HfMoNi₆ (space group Pmm2, no. 25), (100) surface plane, spin polarisation off by r²SCAN → surface energy σ 2.59 J m⁻²